NiAl(110) surface carrying 26.0 adsorbed hydrogen atoms per nm², with no adsorbates beforehand, surface unit cell of 0.92 nm² / rev-vdW-DF2//r2SCAN+rVV10 (remark: a rebuilt layer, which a real surface needn't reach; r2SCAN+rVV10 missed its lab check on level shifts) / WF: 4.71 eV / Δφ vs. the unmodified surface: -0.17 eV
pseudomorphically strained Ni thin film on face-centered cubic Co(100), 1 ML / r2SCAN+rVV10 / electron work function: 4.66 eV / shortest interfacial bond length to substrate Co: 2.41 Å / net Bader charge per atom of the first layer: -0.09 e / magnitude of the Hirshfeld spin population N↑ − N↓ per atom in the top layer: 0.83 μ_B / d-band center (ε_d) of the topmost layer relative to E_F: -1.82 eV
an adlayer of atomic Si on Si-terminated IrSi(011) (axes b < a < c), 1.57 nm² cell / rev-vdW-DF2 (remark: lies above a mixture of thinner and denser layers in rev-vdW-DF2) / eΦ at an adsorbate coverage of 5.1 per nm²: 4.69 eV / q_Bader per adsorbate (average, 5.1 nm⁻²): 0.45 e
adlayer of hfac on Ru(0001), 1.59 nm² cell, hfac: hexafluoroacetylacetonate / rev-vdW-DF2 / eΦ at an adsorbate coverage of 0.6 per nm²: 5.46 eV / q_Bader per adsorbate (average, 0.6 nm⁻²): -1.41 e / eΦ at an adsorbate coverage of 1.3 per nm²: 5.59 eV / q_Bader per adsorbate (average, 1.3 nm⁻²): -1.37 e / eΦ at an adsorbate coverage of 1.9 per nm²: 5.71 eV / q_Bader per adsorbate (average, 1.9 nm⁻²): -1.34 e
pseudomorphic Au on Nb(110), 2 monolayers / r2SCAN+rVV10 / electron work function: 4.94 eV / shortest interfacial bond length to substrate Nb: 2.81 Å / net Bader charge per atom of the first layer: -0.39 e / magnitude of the Hirshfeld spin population N↑ − N↓ per atom in the top layer: 0.00 μ_B / d-band center (ε_d) of the topmost layer relative to E_F: -3.64 eV
bare tungsten(110), inhibitor layer of (dimethylamino)dimethyl(octyl)silane (bound by SiMe2(nOct)(NMe2) → SiC11H26N* + CH3*), inhibitor coverage 0.7 nm⁻² (molecules), 1.48 nm² cell / r2SCAN+rVV10 (remark: this form may be reached only by further steps) / electron work function: 3.57 eV
CuAl₂ (copper dialuminide) [I4/mcm], unsupported Ø 1.35 nm nanowire with [110] axial orientation, made, 84 atoms per unit cell, composition Al₅₆Cu₂₈ / DFT-r2SCAN (remark: this method missed its lab check on elements' work functions) / Φ: 4.26 eV
Ir(100) slab, initially bare, with H surface coverage of 3.4 atoms per square nanometre, surface unit cell of 1.18 nm² / r2SCAN+rVV10 (remark: this method missed its lab check on level shifts) / WF: 5.68 eV / Δφ vs. the unmodified surface: -0.06 eV
Al(111) slab, initially bare, with N surface coverage of 4.8 atoms per square nanometre, surface unit cell of 0.83 nm² / rev-vdW-DF2//r2SCAN+rVV10 (remark: a rebuilt layer, which a real surface needn't reach; r2SCAN+rVV10 missed its lab check on level shifts) / WF: 4.19 eV / Δφ vs. the unmodified surface: -0.05 eV
RhSi [P213], free-standing 0.54 nm thick (111) film, 8 atomic layers, unlike faces with the top one Rh-terminated and cut 0.81 Å above the next Si layer / DFT-r2SCAN (remark: this method missed its lab check on elements' work functions) / (Φ_top + Φ_bottom)/2: 4.86 eV
an adlayer of CH3CH(CH2)CH3 on Al/Co-terminated CoAl(110), 0.91 nm² cell / rev-vdW-DF2 (remark: a forced packing, past saturation) / eΦ at an adsorbate coverage of 6.6 per nm²: 3.90 eV / q_Bader per adsorbate (average, 6.6 nm⁻²): -0.47 e
bare copper(111), full inhibitor layer of bis(dimethylamino)dimethylsilane (bound by SiMe2(NMe2)2 → SiC6H17N2* + ½ H2), inhibitor coverage 2.0 nm⁻² (molecules), 1.48 nm² cell / r2SCAN+rVV10 (remark: the full layer is unfavourable at 200 °C and 100 Pa; this layer may not form) / electron work function: 2.94 eV